Q: What does HSE06 hybrid DFT give for an O atom (bonded to 1 Si at 1.59 Å and 1 Hf at 2.08 Å with an angle of 143°; 3.4 Å from the defect's centre; 1.0 Å into the amorphous HfO2 from the interface) at a Si dangling bond (backed by two Si and one O) with P in place of the Si (charge -2; 0.4 Å into the Si from the interface) in a stack of HfO2 on Si(001) (remark: one small model of the interface; includes a wider rearrangement of the stack)?
A: The ground-state O partial charge from intrinsic atomic orbitals is -0.86 e.

Task: estimate the r2SCAN meta-GGA result for O-substituted AlSb (F-43m, 3.12% O occupancy on the Sb site, 5.4×10²⁰ cm⁻³) (periodic array of neutral dopants, at the undoped r2SCAN+rVV10 lattice, site symmetry 3m, no spin-orbit coupling) (remark: not checked against measurements).
Answer: oxygen character of the conduction band edge 0.3 % and conduction band edge spin splitting (minority minus majority) 0.019 eV

Task: estimate the r2SCAN+rVV10 result for the band of the Si-N stretch of NH bonded to Ru and Si (one mode per cell) at the reacting site after the step N-H* + Ru(EtCp)(dmpd) → N-Ru(EtCp)* + Hdmpd (dmpd = 2,4-dimethylpentadienyl) on (0001) surface of β-Si3N4 bearing 6.0 NH2 and 6.0 NH per square nanometer (1.5 nm² cell) (remark: such values missed their lab check in r2SCAN+rVV10; the product may have lower forms).
Answer: wave number (harmonic) 894 cm⁻¹

Q: What does r2SCAN meta-GGA give for Ta-site Ga in amorphous TaB2 (mean over sites) (remark: not checked against measurements; a learned potential made the glass)?
A: The ΔE_sub, reference: bulk Ga, bulk Ta is 2.84 eV.

Task: estimate the r2SCAN meta-GGA result for an O vacancy near the interface of monoclinic HfO2(001) on amorphous SiO2 (2.2 Å into the amorphous SiO2 from interface 1, total charge 0, reaction: among the atoms of Si-Si + NH3, a step that breaks Si-Si and N-H and forms Hf-O, Hf-N, Hf-O, Si-O and Si-H) (remark: one path at one site in one model; not checked against measurements).
Answer: initial-state energy relative to the isolated neutral site and gas-phase NH3 -0.42 eV and energy change from the isolated neutral site and gaseous NH3 to the final state -2.69 eV

Q: What does rev-vdW-DF2 give for the reaction Si2H6* → SiH3SiH2* + H* on Si-terminated CoSi2(111) precovered with 3.4 acac per nm² (1.49 nm² cell, acac: acetylacetonate) (remark: the layer has a lower arrangement that the search missed; the surface itself rearranges; the layer rearranges into a higher form than its reference, and a lower one may exist)?
A: The d(Si–H) at the transition state for the bond being cleaved is 1.74 Å, the imaginary frequency of the transition state (magnitude, rigid slab) is 570 cm⁻¹, the net charge on the adsorbate at the saddle point (Bader partitioning) is -0.28 e and the zero-point energy contribution to the forward activation barrier is -0.05 eV.

Task: estimate the HSE06 on r2SCAN geometries result for an O atom (bonded to 3 In and 1 Zn; 3.11 Å from the defect) at an O vacancy (charge 0; the missing O was bonded to 2 In and 1 Ga; nearest metals In at 1.7 Å, Ga at 1.8 Å, In at 2.6 Å, Zn at 3.7 Å and Ga at 3.8 Å) in amorphous multicomponent oxide with In, Ga and Zn cations in a mole ratio of 10:1:1 (remark: such values missed their lab check; a learned potential made the glass; the sign means little, as η is near 1).
Answer: C_Q (e²qQ/h) of ¹⁷O -2.86 MHz

Q: What does rev-vdW-DF2 give for an ordered monolayer of the carboxylic acid C12H22O2 (R-COOH → RCOO* + ½ H2, R = undec-10-enyl) on adsorbate-free Ir(111) surface (4.49 molecules per nm², 2 per cell) (remark: this kind of calculation missed its lab check)?
A: The monolayer thickness (top atom of the uncoated surface to top atom of the molecules, excluding H) is 13.6 Å.

Q: What does HSE06 hybrid DFT give for a hydrogen–calcium defect pair (H(i)–Ca(Al)) in corundum (aluminium oxide) (charge +1, spin 1/2, about C1 symmetry, nucleus: Ca with 7 O at 2.08 to 2.89 Å and 1 H at 2.15 Å, part of the defect, 3.99 Å from the atom with the most spin) (remark: the isotropic part lacks core polarization)?
A: The ⁴³Ca hyperfine tensor eigenvalue of smallest absolute value is -10.3 MHz, the principal ⁴³Ca hyperfine coupling of middle magnitude is -10.3 MHz and the principal ⁴³Ca hyperfine coupling largest in magnitude is -20.3 MHz.

Task: estimate the ωB97M-V//ωB97X-D3(BJ) result for the gas-phase dissociation Ir(NMe2)2⁺ → Ir(NMe2) + NMe2⁺ (rearranged) (remark: not checked against measurements; a ground state's spin is unsure).
Answer: ΔE_diss(0 K) 1.92 eV

Task: estimate the HSE06 ΔSCF on r2SCAN+rVV10 geometries result for a Cl atom (bonded to Mo) of intact adsorbed MoO2Cl2 on In0.5Ga0.5As(110) (clean surface) (coverage 0.69 per nm²) (remark: its lab check passed, but had no case like this; the alloy is an ordered stand-in; less sure, as electrons probably drifted into a level that the hole pulls down).
Answer: Cl 2p3/2 core-level binding energy (CLBE, from the surface's pre-adsorption vacuum level, aligned to one measured peak) 203.54 eV

Q: What does ωB97M-V//ωB97X-D3(BJ) give for the reactant complex of the gas-phase ligand exchange Ti(CH3)2Cp2 + AlCl3 → Ti(CH3)2CpCl + AlCpCl2 (singlet) (remark: not checked against measurements)?
A: The relative enthalpy at 298 K (vs. separated reactants) is -92.3 kJ mol⁻¹.

Task: estimate the HSE06 on r2SCAN geometries result for one Ag atom inserted into a silicon-rich a-SiN:H network containing 13% hydrogen (mean over cells' lowest sites) (remark: not checked against measurements; the glass is a bond-switching model; charge or spin leaves the guest in some cells; inside a band).
Answer: (+1/+2) thermodynamic transition level above the valence band edge -0.10 eV

Task: estimate the r2SCAN meta-GGA result for SnS-type PbGeSe2 monolayer, GeSe side up and PbSe side down (relaxed from a polar start) (remark: not checked against measurements).
Answer: vacuum-aligned VBM (upper-side vacuum) -5.272 eV and CBM vs. vacuum (top surface) -3.962 eV

Task: estimate the DD-RSH-CAM result for interstitial gold (Au(i)) in bixbyite dysprosium(III) oxide (remark: a lower state may be missing; the carriers may be the host's own; a further charge may be stable; a charge may not be stable; this method missed its lab check).
Answer: upper limit of the stable charge-state range 5 e

Task: estimate the r2SCAN+rVV10 result for the reaction Si-C + H2S → Si-SH + H-C of one molecule with one Si-C bond in SiCO glass without hydrogen (carbon content 9 at.%, represented by Si42C10O64) (at one 1.93 Å bond picked as typical, with the attacked Si bonded to 2 O and 2 C, and the leaving C to 4 Si at angles of 108°, 111° and 127° to the bond, with the molecule beside it, before it reacts) (remark: the glass is a bond-switching model).
Answer: r(Si_attacked–C_leaving) 1.93 Å, distance between the attacked Si and the S of the molecule 6.14 Å, distance d(S–H) between the molecule's S and the H being transferred 1.34 Å and C(leaving)–H(transferred) distance 6.97 Å

Task: estimate the r2SCAN molecular dynamics result for one impact of a neutral 50 eV Ar atom on adsorbate-free Mo(110) (incident along the normal, on a line that passes 0.87 Å from Mo at the top and 0.84 Å from Mo 2.1 Å below the top, slab at 0 K, depths below the host's highest atom, negative above it) (remark: one trajectory, not a mean).
Answer: projectile dNN (t = 0.8 fs) 4.21 Å, projectile dNN (t = 5 fs) 3.58 Å, projectile dNN (t = 9.2 fs) 2.95 Å, projectile dNN (t = 13.4 fs) 2.34 Å, projectile dNN (t = 17.7 fs) 1.76 Å and projectile dNN (t = 23 fs) 1.45 Å

Task: estimate the GGA-PBEsol result for W (tungsten) (Pm-3n) (A15 structure, in tension along [100], other stresses relaxed) (remark: past the first instability in r2SCAN).
Answer: σ_true (tension, ε = 30%) 49.4 GPa, σ_true (tension, ε = 32.5%) 49.4 GPa, σ_true (tension, ε = 35%) 49.1 GPa, σ_true (tension, ε = 37.5%) 48.6 GPa and σ_true (tension, ε = 40%) 47.9 GPa

Task: estimate the optB86b-vdW on r2SCAN geometries result for Nb migration by the interstitial mechanism in WN (Pm-3m) (remark: not checked against measurements; a lower path may be missing).
Answer: migration energy along [001] 6.80 eV, upper bound on the 3D migration barrier 7.46 eV and highest saddle-point energy along the Nb diffusion path relative to bulk Nb 5.83 eV

Q: What does RPBE give for PtAl2 (platinum dialuminide) (Fm-3m) (fluorite-type structure, under a constant hydrostatic pressure of 4 GPa, in shear on (001) along [110], other stresses relaxed, stress and strain counted from the hydrostatic state)?
A: The shear force per unit deformed area at 1.4% shear strain is 0.63 GPa, the shear force per unit deformed area at 3.5% shear strain is 1.48 GPa and the shear force per unit deformed area at 7% shear strain is 3.00 GPa.

Q: What does r2SCAN + one-dimensional multiphonon theory with HSE06 coupling give for a rhodium atom occupying an indium lattice site (Rh(In)) in bixbyite indium sesquioxide (on the In site with 6 O neighbours at a mean 2.18 Å, net spin 2 μB at charge +2 and 1 μB at charge +1) (remark: the carrier changes its orbital on the way; the host also self-traps holes; the repulsion is overstated; such values missed their lab check badly, and real capture can be far faster)?
A: The hole capture cross-section σp at 300 K via direct multiphonon emission, defect charge q = +1 before capture is 1e-22 cm².

Q: What does rev-vdW-DF2 give for the AbA AbA-stacked bilayer of MoSSe (Se-Mo-S from the bottom) over MoSSe (S-Mo-Se from the bottom) (under a vertical pressure of 8 GPa, sites lettered from the bottom, anions in capitals) (remark: not checked against measurements; sensitive to the choice of valence shells)?
A: The generalised stacking-fault enthalpy measured from the AbA BcB registry is 322.94 meV per unit cell and the perpendicular distance between facing atomic planes of neighbouring layers is 3.260 Å.

Task: estimate the r2SCAN meta-GGA result for a carbon–beryllium defect pair (C(N)–Be(Al)) in wurtzite aluminum nitride (P63mc) (charge +4, C1 symmetry, local vibrational mode: the 2nd highest of 3, shared by the defect's Be and C).
Answer: mode kinetic energy fraction on the defect C 0.53, mode kinetic energy fraction on the defect Be 0.15, mode kinetic energy fraction on N at 1.43 Å from the defect's C 0.15, mode kinetic energy fraction on N at 1.37 Å from the defect's C 0.10, mode kinetic energy fraction on N at 1.60 Å from the defect's Be 0.02 and inclination to the c axis of the motion of the carbon atom in the defect 18 °

Task: estimate the r2SCAN+rVV10 result for polar orthorhombic (Pca21) ZrO2 with Ge on 6.25% of the cation sites and Ti on 6.25% of the cation sites (stress-free, one quasi-random Zr28Ge2Ti2O64 cell, single domain, axis 1 the long one and 3 along the polarization as counted from fluorite) (remark: not checked against measurements; the polar phase is strongly distorted).
Answer: elastic tensor component C11 263 GPa, elastic tensor component C22 383 GPa, elastic tensor component C33 376 GPa, elastic tensor component C23 139 GPa, elastic tensor component C13 81 GPa and elastic tensor component C12 122 GPa